Computed values

r²SCAN on r²SCAN+rVV10 geometries gives a Br atom (in Br3Ti; bonded to Ti, and to Ru of the surface) of reacted TiBr4 (split into Br3Ti (on O and Ru) and Br (on Ru)) on Ru(0001) with one hcp-bound O atom per four top-layer Ru atoms (2×2 periodicity) (0.99 nm⁻² coverage) (remark: other products may be lower) an initial-state Bader charge of Br (no core hole) of -0.45 e, a Bader charge on Br in the core-hole state, including the charge of the hole of 0.04 e and an increase in the adsorbate's Bader electron population with the core hole (an overestimate of the charge transfer) of 0.64. r²SCAN gives Br in an interstitial position (Brᵢ) in Ti₂N [P4₂/mnm] (a further low-energy position, kick-out configuration with Br in place of N and host N off its regular sites, Br neighboring 6 Ti and lying 0.04 Å off the closest ideal N site) a QTAIM atomic charge q(Br) of -1.48 e and a Br Bader volume of 20.3 Å³. r²SCAN predicts that the bound Br–vacancy pair, with the vacancy on the Ir site, in IrAl [Pm3̄m] (Br with 8 Al and 5 Ir neighbors) (remark: the real crystal is probably full of vacancies, unlike this ideal one) has a QTAIM atomic charge q(Br) of -1.03 e and a Br Bader volume of 18.8 Å³. r²SCAN gives Br trapped at a vacancy of Sc in Al3Sc [Pm-3m] (Br next to 12 Al) a QTAIM atomic charge q(Br) of -1.15 e and a Br Bader volume of 22.3 Å³. r²SCAN on r²SCAN+rVV10 geometries predicts that a surface Br atom (bonded to Al of the adsorbate; 2.8 Å above the adsorbate-free surface's top heavy atom) beside reacted AlMe2Cl (split into CH3AlBrCl (with Br from the slab, with no bond to the surface) and CH3 (on Si)) on bromine-passivated Si(100)-2×1 surface with a single Br on every dimer atom (0.85 nm⁻² coverage) (remark: other products may be lower) has an initial-state Bader charge of Br (no core hole) of -0.78 e and a Bader charge on Br in the core-hole state, including the charge of the hole of 0.03 e.